Relaxed structures from a DFT study of Mg on Si's site at the Si core of the 30° Shockley partial in SiC (F-43m)

They can include metastable forms and reference structures, such as a clean host or a free molecule. Learned potentials proposed many of the starting structures, and made any amorphous part.

The defect in the dipole's cell (C288MgSi287, charge -1, net moment 1 μB), relaxed in r2SCAN:
576
Lattice="16.4965 -15.1155 0.7512 15.6266 15.1155 -0.6638 0 0 12.3218" pbc="T T T"
C 9.608 7.231 -0.285
Si 20.341 5.344 -0.165
C 20.321 7.224 -0.17
Si 11.405 7.855 -0.199
Si 22.091 7.858 -0.225
C 11.431 9.742 -0.182
Si 13.272 2.824 -0.096
Si 18.618 2.827 -0.082
C 13.224 4.708 -0.148
C 18.572 4.712 -0.125
Si 15.004 5.337 -0.126
C 14.988 7.222 -0.136
Si 16.767 7.85 -0.129
C 16.774 9.735 -0.104
Si 13.221 10.375 -0.11
Si 18.55 10.361 -0.122
C 18.575 12.246 -0.069
Si 11.666 0.3 0.038
C 13.28 12.264 -0.033
Si 15.071 12.897 -0.018
C 9.974 -0.363 0.113
C 24.094 -2.833 0.242
Si 9.987 -2.252 0.229
Si 20.614 -2.196 0.161
Si 24.269 -4.667 0.34
Si 8.252 -4.816 0.368
C 8.273 -2.995 0.361
C 6.463 -5.392 0.455
Si 4.708 -2.234 0.549
Mg 26.048 -2.167 0.609
C 4.738 -0.337 0.66
Si 3.051 0.318 0.747
C 31.691 -0.321 0.851
Si 29.932 0.316 0.907
C 3.239 2.21 0.915
Si 5.059 2.822 0.974
C 26.357 -0.122 1.054
C 5.098 4.714 1.055
Si 26.527 2.885 1.156
C 26.545 4.766 1.18
Si 6.905 5.324 1.183
Si 8.707 7.89 1.222
C 7.37 -0.502 1.26
C 8.785 2.146 1.314
C 24.743 2.366 1.276
C 10.525 4.703 1.321
Si 22.995 5.387 1.293
C 22.982 7.256 1.299
Si 10.565 2.812 1.379
Si 21.273 2.841 1.403
C 15.904 4.709 1.423
C 21.235 4.727 1.367
Si 12.315 5.335 1.374
Si 17.678 5.338 1.415
C 12.307 7.223 1.357
C 17.659 7.222 1.406
Si 19.433 7.849 1.38
Si 14.094 7.853 1.401
C 14.111 9.742 1.43
C 19.432 9.73 1.4
Si 15.895 10.371 1.448
C 23.091 -0.304 1.486
Si 19.6 0.316 1.546
C 14.18 2.193 1.468
C 19.515 2.203 1.463
Si 15.952 2.824 1.469
C 15.944 12.261 1.512
Si 17.726 12.894 1.499
C 12.523 -0.325 1.616
C 17.841 -0.319 1.578
Si 9.001 0.271 1.569
Si 14.278 0.308 1.578
Si 24.739 0.539 1.622
C 14.404 -12.898 1.704
Si 16.185 -12.273 1.677
C 16.231 -10.381 1.735
Si 18.016 -9.756 1.742
Si 16.214 -4.72 1.735
C 16.164 -2.835 1.683
Si 12.606 -2.21 1.704
Si 17.934 -2.205 1.677
Si 23.3 -2.172 1.722
Si 12.689 -9.737 1.787
C 12.688 -7.855 1.801
C 18.027 -7.866 1.763
Si 14.462 -7.232 1.767
Si 19.814 -7.24 1.793
C 19.798 -5.35 1.773
C 14.441 -5.347 1.752
Si 10.885 -4.735 1.817
Si 21.587 -4.712 1.81
C 10.853 -2.852 1.78
C 21.514 -2.823 1.759
Si 7.36 -2.303 1.842
C 23.414 -7.883 1.908
Si 9.134 -7.248 1.901
C 9.123 -5.379 1.911
C 25.216 -5.31 1.933
Si 5.576 -4.764 2.01
C 5.592 -2.892 2.039
Si 27.03 -4.716 2.083
Si 5.799 0.275 2.115
Si 28.933 -2.199 2.288
C 2.196 -0.325 2.281
Si 0.447 0.316 2.333
C 27.205 -2.865 2.363
C 29.052 -0.305 2.442
Si 27.319 0.369 2.539
C 5.99 2.155 2.504
C 27.397 2.265 2.685
Si 25.66 5.386 2.74
Si 7.817 2.748 2.777
Si 23.888 2.953 2.838
C 7.814 4.666 2.76
C 23.874 4.807 2.826
Si 9.606 5.327 2.832
C 9.608 7.235 2.794
C 22.162 2.225 2.946
C 13.221 4.705 2.932
Si 20.344 5.347 2.915
C 14.99 7.222 2.944
C 20.324 7.229 2.909
Si 11.405 7.856 2.88
Si 22.094 7.867 2.855
C 11.428 9.753 2.907
Si 22.228 0.328 3.035
C 11.482 2.184 2.962
C 16.855 2.196 3.02
Si 13.266 2.819 2.986
Si 18.62 2.829 2.997
C 18.574 4.714 2.954
Si 15.003 5.335 2.955
Si 16.77 7.851 2.951
C 16.782 9.739 2.976
Si 13.226 10.378 2.973
Si 18.561 10.367 2.958
C 18.607 12.259 3.01
C 15.189 -0.322 3.123
C 20.483 -0.309 3.114
Si 11.584 0.303 3.13
Si 16.944 0.31 3.104
C 13.303 12.268 3.07
Si 15.082 12.9 3.077
C 17.063 -12.902 3.207
Si 18.858 -12.274 3.215
C 13.506 -2.84 3.243
C 18.837 -2.832 3.245
Si 15.267 -2.207 3.212
C 9.79 -0.342 3.214
Si 13.538 -12.252 3.27
C 13.573 -10.364 3.312
C 18.907 -10.382 3.283
Si 20.703 -9.76 3.335
Si 15.349 -9.745 3.285
C 15.354 -7.857 3.303
C 20.721 -7.863 3.348
Si 17.134 -7.233 3.3
C 11.783 -5.356 3.342
C 17.114 -5.346 3.284
Si 13.549 -4.723 3.293
Si 18.896 -4.718 3.296
Si 9.943 -2.219 3.313
Si 20.613 -2.195 3.255
C 10.03 -7.863 3.415
Si 11.8 -7.235 3.353
Si 22.518 -7.231 3.419
C 22.521 -5.323 3.382
Si 24.323 -4.661 3.441
C 24.339 -2.738 3.376
C 6.456 -5.374 3.536
Si 8.217 -4.736 3.455
C 8.18 -2.817 3.453
Si 4.771 -2.243 3.625
Si 26.189 -2.154 3.74
C 4.951 -0.349 3.716
Si 3.15 0.304 3.81
C 31.67 -0.319 3.942
Si 29.921 0.325 4.003
Si 24.771 0.538 3.975
C 3.264 2.199 3.99
Si 5.074 2.812 4.047
C 26.424 -0.293 4.074
C 5.105 4.711 4.128
Si 26.542 2.916 4.243
C 26.549 4.783 4.265
Si 6.907 5.324 4.26
Si 8.709 7.882 4.308
C 8.751 2.127 4.413
C 24.782 2.355 4.358
C 10.518 4.694 4.403
C 21.233 4.729 4.449
Si 22.991 5.392 4.381
C 12.305 7.221 4.435
C 22.98 7.259 4.381
C 14.182 2.192 4.544
C 19.51 2.205 4.544
Si 10.551 2.798 4.466
Si 15.953 2.823 4.547
Si 21.268 2.844 4.486
C 15.905 4.708 4.502
Si 12.312 5.329 4.454
Si 17.679 5.337 4.494
C 17.659 7.22 4.486
Si 14.095 7.849 4.48
Si 19.433 7.847 4.461
C 14.113 9.738 4.509
C 19.431 9.727 4.484
Si 15.899 10.368 4.527
C 23.192 -0.27 4.597
Si 14.282 0.308 4.639
Si 19.588 0.319 4.635
C 15.954 12.258 4.593
Si 17.734 12.895 4.574
C 12.53 -0.328 4.663
C 17.833 -0.318 4.663
C 14.405 -12.895 4.789
Si 16.186 -12.268 4.761
C 16.232 -10.377 4.816
Si 18.017 -9.749 4.824
C 18.031 -7.859 4.843
Si 14.464 -7.229 4.849
C 14.442 -5.345 4.835
Si 16.215 -4.719 4.817
C 10.853 -2.858 4.835
C 16.163 -2.834 4.767
C 21.57 -2.807 4.828
Si 12.606 -2.213 4.77
Si 17.932 -2.203 4.761
Si 23.366 -2.138 4.847
Si 8.928 0.263 4.821
Si 12.693 -9.73 4.869
C 12.69 -7.85 4.885
Si 19.821 -7.232 4.875
C 19.812 -5.34 4.853
Si 10.886 -4.738 4.884
Si 21.605 -4.7 4.895
C 23.417 -7.882 4.988
Si 9.134 -7.249 4.963
C 9.123 -5.382 4.957
C 25.22 -5.323 5.027
Si 5.574 -4.769 5.103
Si 7.338 -2.296 5.103
Si 27.026 -4.718 5.186
C 5.58 -2.901 5.151
C 27.069 -2.826 5.295
C 2.21 -0.323 5.327
Si 28.889 -2.205 5.359
Si 0.457 0.316 5.392
Si 5.722 0.292 5.369
C 29.013 -0.31 5.532
Si 27.253 0.343 5.628
C 5.957 2.179 5.603
C 7.341 -0.489 5.682
C 27.381 2.237 5.752
C 7.808 4.674 5.842
Si 25.654 5.391 5.823
Si 7.797 2.762 5.868
Si 23.896 2.908 5.906
C 23.878 4.782 5.9
Si 9.605 5.325 5.914
C 9.609 7.23 5.876
Si 22.091 7.859 5.938
C 11.499 2.184 6.04
C 22.159 2.226 6.02
C 13.225 4.705 6.01
C 18.571 4.713 6.036
Si 15.005 5.335 6.034
Si 20.34 5.345 5.996
C 14.99 7.22 6.023
C 20.321 7.225 5.991
Si 16.769 7.848 6.031
Si 11.407 7.853 5.961
C 11.428 9.745 5.979
Si 18.553 10.36 6.04
Si 22.257 0.341 6.104
C 16.851 2.196 6.102
Si 13.273 2.822 6.063
Si 18.617 2.829 6.079
C 16.778 9.733 6.057
Si 13.223 10.37 6.05
C 18.58 12.245 6.093
C 13.279 12.26 6.128
Si 15.076 12.896 6.148
C 15.17 -0.32 6.205
C 20.499 -0.304 6.177
Si 11.666 0.3 6.198
Si 16.932 0.31 6.186
C 17.069 -12.903 6.283
Si 13.531 -12.265 6.35
Si 18.863 -12.275 6.29
C 13.494 -2.836 6.324
C 18.851 -2.83 6.317
Si 15.257 -2.205 6.292
Si 20.632 -2.189 6.327
C 9.974 -0.363 6.274
C 13.568 -10.373 6.393
C 18.908 -10.383 6.359
Si 20.704 -9.765 6.412
Si 15.346 -9.749 6.366
C 15.354 -7.86 6.384
C 20.721 -7.867 6.428
Si 11.795 -7.231 6.435
Si 17.135 -7.234 6.38
C 11.773 -5.35 6.424
C 17.118 -5.346 6.363
Si 13.542 -4.72 6.373
Si 18.901 -4.717 6.376
Si 9.987 -2.252 6.389
C 10.02 -7.849 6.498
Si 22.517 -7.237 6.502
C 22.518 -5.331 6.466
Si 8.251 -4.816 6.53
Si 24.317 -4.677 6.533
C 8.273 -2.995 6.522
C 24.319 -2.756 6.476
C 6.463 -5.391 6.617
Si 4.712 -2.234 6.711
Si 26.15 -2.172 6.817
C 4.739 -0.337 6.821
Si 3.052 0.319 6.909
C 31.688 -0.322 7.013
C 26.306 -0.286 7.136
Si 29.929 0.315 7.072
C 3.24 2.21 7.077
Si 5.059 2.822 7.135
C 5.098 4.714 7.216
Si 26.523 2.891 7.314
C 26.542 4.766 7.34
Si 6.904 5.322 7.345
C 7.37 -0.502 7.421
C 24.751 2.346 7.43
Si 8.709 7.875 7.391
C 8.785 2.145 7.474
Si 10.565 2.809 7.54
C 10.525 4.699 7.481
C 21.233 4.728 7.529
Si 12.316 5.328 7.532
Si 22.993 5.386 7.456
C 12.31 7.211 7.51
C 22.981 7.256 7.462
Si 19.433 7.848 7.542
C 14.179 2.193 7.628
C 19.512 2.204 7.623
Si 15.951 2.824 7.63
Si 21.271 2.843 7.565
C 15.903 4.709 7.584
Si 17.677 5.337 7.576
C 17.659 7.221 7.568
Si 14.094 7.848 7.559
C 14.113 9.736 7.586
C 19.433 9.729 7.562
Si 15.896 10.367 7.607
C 17.838 -0.319 7.736
C 23.085 -0.31 7.651
Si 9.001 0.27 7.73
Si 14.277 0.308 7.739
Si 19.596 0.318 7.706
C 15.949 12.257 7.669
Si 17.728 12.893 7.659
Si 16.186 -12.274 7.84
C 16.162 -2.835 7.84
Si 17.931 -2.205 7.833
C 12.522 -0.326 7.777
Si 24.727 0.524 7.767
C 14.404 -12.903 7.866
C 16.231 -10.382 7.896
Si 18.017 -9.755 7.904
Si 12.688 -9.739 7.948
C 18.029 -7.865 7.924
Si 14.461 -7.233 7.927
C 14.44 -5.348 7.912
C 19.805 -5.348 7.933
Si 16.214 -4.721 7.894
C 10.852 -2.853 7.941
C 21.547 -2.823 7.908
Si 12.605 -2.21 7.864
Si 23.334 -2.164 7.937
C 12.687 -7.857 7.962
Si 19.818 -7.238 7.956
Si 10.884 -4.735 7.978
Si 21.595 -4.711 7.979
Si 7.36 -2.303 8.003
C 23.414 -7.886 8.071
Si 9.133 -7.247 8.063
C 9.122 -5.378 8.073
C 25.219 -5.333 8.108
Si 5.577 -4.764 8.172
C 5.593 -2.893 8.201
Si 27.03 -4.732 8.262
C 27.067 -2.839 8.331
Si 5.8 0.274 8.277
Si 28.887 -2.224 8.431
C 2.194 -0.327 8.441
Si 0.444 0.313 8.495
C 29.03 -0.326 8.59
Si 27.291 0.312 8.697
C 5.989 2.153 8.665
C 27.377 2.219 8.823
Si 7.816 2.745 8.937
C 7.812 4.661 8.921
Si 25.658 5.383 8.902
Si 23.889 2.94 8.999
C 23.874 4.796 8.984
Si 9.606 5.32 8.994
C 9.608 7.22 8.957
Si 11.408 7.84 9.034
Si 22.093 7.866 9.017
C 11.433 9.711 9.044
C 11.482 2.183 9.123
C 22.159 2.221 9.104
Si 13.266 2.818 9.147
C 13.22 4.703 9.093
C 18.573 4.714 9.116
Si 15.002 5.334 9.116
Si 20.342 5.347 9.076
C 14.988 7.221 9.105
C 20.323 7.229 9.071
Si 16.769 7.85 9.112
C 16.781 9.738 9.137
Si 13.217 10.367 9.128
Si 18.56 10.366 9.12
Si 22.217 0.324 9.202
C 16.854 2.196 9.181
Si 18.618 2.829 9.159
C 13.29 12.258 9.199
C 18.606 12.257 9.171
Si 15.067 12.893 9.223
C 15.187 -0.322 9.284
C 20.474 -0.313 9.269
Si 11.583 0.302 9.291
Si 16.942 0.31 9.265
C 17.062 -12.905 9.368
Si 13.527 -12.272 9.426
Si 18.856 -12.276 9.376
C 18.904 -10.385 9.445
Si 15.343 -9.753 9.446
C 17.11 -5.351 9.443
C 13.505 -2.841 9.403
C 18.829 -2.836 9.391
Si 15.266 -2.207 9.371
Si 20.602 -2.201 9.404
C 9.79 -0.343 9.376
C 13.564 -10.379 9.472
Si 20.7 -9.763 9.497
C 15.349 -7.864 9.463
C 20.717 -7.868 9.51
Si 11.798 -7.237 9.514
Si 17.13 -7.238 9.46
C 11.782 -5.358 9.503
C 22.513 -5.333 9.546
Si 13.548 -4.725 9.453
Si 18.891 -4.722 9.455
C 24.317 -2.756 9.55
Si 9.943 -2.219 9.475
C 10.028 -7.866 9.576
Si 22.513 -7.238 9.584
Si 8.216 -4.736 9.617
Si 24.315 -4.677 9.613
C 8.18 -2.818 9.615
C 6.455 -5.374 9.698
Si 4.771 -2.243 9.787
Si 26.192 -2.216 9.904
C 4.95 -0.35 9.877
Si 3.148 0.302 9.97
C 31.66 -0.325 10.097
Si 24.768 0.506 10.135
C 26.414 -0.332 10.246
Si 29.905 0.308 10.165
C 3.262 2.196 10.15
Si 5.073 2.809 10.208
C 5.102 4.705 10.288
Si 26.536 2.894 10.398
C 26.546 4.768 10.42
Si 6.904 5.319 10.42
C 24.778 2.331 10.517
Si 22.991 5.388 10.54
C 22.98 7.257 10.54
Si 8.705 7.877 10.467
C 8.75 2.126 10.575
Si 10.551 2.797 10.628
Si 21.267 2.843 10.647
C 10.517 4.691 10.565
C 21.232 4.728 10.609
Si 12.311 5.328 10.617
C 12.304 7.216 10.597
C 17.658 7.221 10.648
Si 14.091 7.85 10.642
Si 19.431 7.847 10.623
C 19.429 9.727 10.646
C 23.176 -0.288 10.749
C 14.182 2.193 10.706
C 19.509 2.203 10.704
Si 15.953 2.823 10.709
C 15.904 4.708 10.664
Si 17.678 5.337 10.656
C 14.109 9.738 10.669
Si 15.893 10.368 10.686
C 15.945 12.258 10.746
Si 17.726 12.894 10.731
C 12.53 -0.328 10.825
C 17.831 -0.32 10.823
Si 14.282 0.308 10.801
Si 19.586 0.316 10.796
C 14.396 -12.906 10.945
Si 16.178 -12.275 10.92
C 16.161 -2.837 10.925
Si 12.606 -2.213 10.932
Si 17.929 -2.207 10.917
C 16.226 -10.383 10.976
Si 18.011 -9.755 10.984
Si 12.689 -9.738 11.029
C 12.688 -7.856 11.044
C 18.024 -7.866 11.003
Si 14.461 -7.233 11.009
Si 19.812 -7.24 11.036
C 19.796 -5.351 11.011
C 14.439 -5.349 10.995
Si 10.886 -4.739 11.045
Si 16.212 -4.722 10.977
C 10.853 -2.858 10.996
C 21.512 -2.818 10.96
Si 23.307 -2.179 11.012
Si 8.928 0.262 10.982
C 23.411 -7.892 11.149
Si 9.133 -7.252 11.124
C 9.123 -5.384 11.118
Si 21.584 -4.71 11.055
C 25.214 -5.34 11.183
Si 5.573 -4.769 11.264
Si 27.037 -4.737 11.32
C 5.579 -2.902 11.313
C 27.151 -2.924 11.312
Si 7.337 -2.296 11.265
Si 28.863 -2.236 11.504
C 2.206 -0.324 11.486
Si 0.451 0.312 11.549
Si 5.721 0.291 11.529
C 29.011 -0.326 11.694
C 7.341 -0.49 11.843
Si 27.255 0.326 11.813
C 5.957 2.178 11.764
C 27.384 2.238 11.903
Si 7.797 2.762 12.029
C 7.807 4.673 12.003
Si 25.655 5.384 11.982
Si 23.895 2.904 12.068
C 23.878 4.779 12.057
Si 9.604 5.327 12.075
C 11.499 2.185 12.202
C 22.158 2.223 12.179
C 20.497 -0.307 12.337
Si 16.934 0.309 12.347
Si 22.259 0.336 12.261
C 16.852 2.195 12.263
C 17.064 -12.906 12.441
C 15.171 -0.321 12.367
Si 13.527 -12.266 12.507
Si 18.858 -12.279 12.45
C 18.903 -10.39 12.519
Si 15.344 -9.751 12.527
C 15.351 -7.862 12.545
Si 17.131 -7.237 12.541
C 17.112 -5.349 12.524
Si 13.543 -4.721 12.534
Si 18.893 -4.721 12.536
C 13.495 -2.837 12.485
C 18.838 -2.834 12.478
Si 15.26 -2.206 12.453
C 13.567 -10.374 12.553
Si 20.698 -9.772 12.572
C 20.709 -7.882 12.588
Si 11.795 -7.233 12.595
C 11.773 -5.351 12.585
C 22.486 -5.367 12.622
C 10.021 -7.854 12.657
Si 22.501 -7.25 12.66
